DFT results

Zr4Hf4CN in C2/m was studied in DFT-r2SCAN, where its density of electronic states g(E) within roughly 0.2 eV on either side of the Fermi level equals 0.764 states/eV per atom.
Within HSE12s, a sheet of SnWSeS3 is found to have a density of electronic states g(E) within roughly 0.2 eV on either side of the Fermi level of 0.171 states/eV per atom.
Within r2SCAN+rVV10, TlFe6Ge in P4/mmm is found to have a density of electronic states g(E) within roughly 0.2 eV on either side of the Fermi level of 0.496 states/eV per atom, a spin polarization near the Fermi level of -18.34 % and a max. atomic spin moment ms of 2.798 μ_B.
Within DFT-r2SCAN, Co4PbSrC4 in I422 is found to have a density of electronic states g(E) within roughly 0.2 eV on either side of the Fermi level of 0.474 states/eV per atom.
Within DFT-PBEsol, ZrHfSi2 in P4/mmm (uniaxial [100] strain of +1%) is found to have a density of electronic states g(E) within roughly 0.2 eV on either side of the Fermi level of 0.245 states/eV per atom, an average electron speed at the Fermi level of 3.839 10⁵ m/s, a total energy per atom referenced to zero strain of 0.600 meV/atom and a uniaxial stress (tension positive) of 0.872 GPa.
Y4Na4Ba in I4/mmm was studied in DFT-PBEsol, where its density of electronic states g(E) within roughly 0.2 eV on either side of the Fermi level equals 1.167 states/eV per atom.
Within DFT-r2SCAN, VHfCN in R3m is found to have a density of electronic states g(E) within roughly 0.2 eV on either side of the Fermi level of 0.440 states/eV per atom and an average electron speed at the Fermi level of 4.076 10⁵ m/s.
Ni2PdPtMn4 in Cmmm (P = 10 GPa) was studied in vdW-DF-cx, where its density of electronic states g(E) within roughly 0.2 eV on either side of the Fermi level equals 1.367 states/eV per atom, its spin polarization near the Fermi level equals 34.92 % and its max. atomic spin moment ms equals 1.609 μ_B.
TiTaIrNi5 in Pmm2 (-1% biaxial strain in the (010) plane) was studied in DFT-PBEsol (remark: doubtful: the average over energy may be far from the value at the Fermi level itself, and can even change the other way), where its density of electronic states g(E) within roughly 0.2 eV on either side of the Fermi level equals 0.354 states/eV per atom.
Mo2WSiN2 in P4mm was studied in sX-LDA, where its density of electronic states g(E) within roughly 0.2 eV on either side of the Fermi level equals 0.368 states/eV per atom.
Zn2Mg2S3Te in Pmmm was studied in DFT-PBEsol, where its density of electronic states g(E) within roughly 0.2 eV on either side of the Fermi level equals 0.099 states/eV per atom.
Within optB86b-vdW, NbTaPtTe6 in Cm is found to have a density of electronic states g(E) within roughly 0.2 eV on either side of the Fermi level of 0.263 states/eV per atom.
Within vdW-DF-cx, InGaCs2I6 in P4/mmm (lattice parameters set to Cs2LuInI6 values) is found to have a density of electronic states g(E) within roughly 0.2 eV on either side of the Fermi level of 0.265 states/eV per atom.
Cd4N3 in I4/mmm was studied in DFT-PBEsol, where its density of electronic states g(E) within roughly 0.2 eV on either side of the Fermi level equals 0.377 states/eV per atom.
Within DFT-r2SCAN, Co2Hf2SiGe3 in Amm2 is found to have a density of electronic states g(E) within roughly 0.2 eV on either side of the Fermi level of 0.414 states/eV per atom.
Within PBEsol+SOC, NiCoSn4 in I422 is found to have a density of electronic states g(E) within roughly 0.2 eV on either side of the Fermi level of 0.454 states/eV per atom.
GaZn3Cu4Ba2 in P-4m2 was studied in mBEEF, where its density of electronic states g(E) within roughly 0.2 eV on either side of the Fermi level equals 0.435 states/eV per atom.
Within LAK, SnAuRhTi in F-43m (lattice parameters set to TiRhCuSn values) is found to have a density of electronic states g(E) within roughly 0.2 eV on either side of the Fermi level of 0.629 states/eV per atom and an average electron speed at the Fermi level of 3.468 10⁵ m/s.
Bi2PbAgTe4 in P2/m (P = 2 GPa) was studied in DFT-r2SCAN (remark: doubtful), where its density of electronic states g(E) within roughly 0.2 eV on either side of the Fermi level equals 0.434 states/eV per atom.
Within DFT-HSE06, Sn6CoLa in P4/mmm is found to have a density of electronic states g(E) within roughly 0.2 eV on either side of the Fermi level of 0.557 states/eV per atom.
Within DFT (LDA), TiCo3 in Pm-3m (on the lattice of ZrCo3) is found to have a density of electronic states g(E) within roughly 0.2 eV on either side of the Fermi level of 1.339 states/eV per atom, an average electron speed at the Fermi level of 2.238 10⁵ m/s, a spin polarization near the Fermi level of -67.09 % and a max. atomic spin moment ms of 1.030 μ_B.
Within DFT-PBEsol, PdPtSi2 in P4mm is found to have a density of electronic states g(E) within roughly 0.2 eV on either side of the Fermi level of 0.188 states/eV per atom, an average electron speed at the Fermi level of 7.419 10⁵ m/s, a Voigt–Reuss–Hill shear modulus of 72.09 GPa, a Hill Young's modulus EH of 191.8 GPa, a single-crystal elastic constant C11 of 220.3 GPa and a single-crystal elastic constant C12 of 174.3 GPa.
Within rMS-RPBEl, NbRu4Al3 in Cmmm (+1.6% biaxial strain in the (100) plane, other dimensions held) is found to have a density of electronic states g(E) within roughly 0.2 eV on either side of the Fermi level of 0.461 states/eV per atom.
Within WC, B2 CoTi is found to have a density of electronic states g(E) within roughly 0.2 eV on either side of the Fermi level of 1.062 states/eV per atom, an average electron speed at the Fermi level of 3.178 10⁵ m/s, a spin polarization near the Fermi level of 24.55 % and a max. atomic spin moment ms of 0.880 μ_B.